Task: estimate the OFR2 result for TiMo5PtAl [Pmm2] (remark: doubtful: the average over energy may be far from the value at the Fermi level itself, and can even change the other way).
Answer: DOS near E_F (about ±0.4 eV) 0.954 states/eV per atom

Task: estimate the r2SCAN+SOC result for HfSc5Au8 [Cmmm] (remark: doubtful: the average over energy may be far from the value at the Fermi level itself, and can even change the other way).
Answer: DOS near E_F (about ±0.4 eV) 0.669 states/eV per atom